Simulation summary

With PET-OMat-S (machine-learned potential), we obtain for Ru3ZnGa2 (P4/mmm) an enthalpy of formation of -0.12 eV atom⁻¹.

With DFT (PBEsol), we obtain for ZnTe (P3m1) a lowest zone-centre optic mode frequency (negative when imaginary) of 20.47 cm⁻¹.

Calculations on Au2GeSe3 (Cc) with DFT (r2SCAN) (remark: without LO-TO splitting) yield a maximum zone-center phonon frequency (no LO-TO splitting) of 292 cm⁻¹.

Calculations on KZn2AlS4 (I-42m) with hybrid DFT (HSE06) yield a computed smallest valence-to-conduction band gap at the same k-point of 2.962 eV.

With TASK, we obtain for LiZrPdIn (F4̄3m) a direction-averaged hole mass mh (harmonic mean) of 0.572 mₑ.

Calculations on NiIn₂ (Fm3̄m) with PET-OMAD-S (machine-learned potential) yield a ν (Hill average) of 0.306, a polycrystalline longitudinal sound velocity of 4.071 km s⁻¹, a transverse wave speed cT in a polycrystalline solid of 2.154 km s⁻¹ and a θD from the mean sound velocity of 267.8 K.

With hybrid DFT (HSE06), we obtain for Ca₂HgO₃ (R3̄m) (remark: doubtful: two programs disagree under PBEsol) a D_calc of 5.645 g cm⁻³.

With DFT (PBEsol), we obtain for HfAg2Zn (Fm-3m) a bulk modulus B of 131 GPa.

With HISS, we obtain for SrInSn₄ (C2/m) a D(E) averaged from about 0.4 eV below to about 0.4 eV above EF of 0.332 states/eV per atom.

With DFT (r2SCAN), we obtain for Mg3Zn2HgS6 (P3m1) an enthalpy of formation of -1.18 eV atom⁻¹.

With hybrid DFT (HSE06), we obtain for LiTaIrAl (F-43m) a computed band gap Eg of 1.09 eV.

With hybrid DFT (HSE06), we obtain for MgInGa₄Se₈ (F4̄3m) a D(E) averaged from about 0.4 eV below to about 0.4 eV above EF of 0.174 states/eV per atom, a GH of 15.24 GPa, a VRH-averaged elastic modulus E of 42.24 GPa, a C11 of 67.44 GPa, a C12 of 58.84 GPa and a C44 of 32.95 GPa.

With hybrid DFT (HSE06), we obtain for TiSiC₂ (P6₃mc) (lattice parameters set to HfSiC₂ values) a computed band gap Eg of 1.80 eV.

With HSEsol+SOC, we obtain for PtAu₂In (I4̄m2) an average volume per atom of 16.9 A^3/atom.

Calculations on ZrTeS₄ (C2/m) with HSE06+D3 yield a lowest zone-centre optic mode frequency (negative when imaginary) of -67.74 cm⁻¹.

Calculations on K2HgSiSe4 (I-42m) (+2.4% uniaxial strain along [001], other dimensions held) with DFT (PBEsol) yield a lowest zone-centre optic mode frequency (negative when imaginary) of 38.08 cm⁻¹, an average high-frequency dielectric constant of 5.943, a directionally averaged long-wavelength refractive index of 2.438 and a linear birefringence (e-ray index minus o-ray index) of 0.513.